Simulation summary

[Boltzmann equation in PBEsol] half-Heusler NbRuSb (No. 216), temperature: 300: mean phonon contribution to the thermal conductivity κph (300 K, PBEsol) = 21.9 W/mK
[r2SCAN+rVV10 with independent particles and HSE06's gap, where absorption reaches 1 per μm] rhombohedral MgBe2Ta2N4 (No. 166) (remark: by direct transitions alone, 0.35 eV above the indirect gap): photon energy at α = 1 × 10⁴ cm⁻¹ = 1.37 eV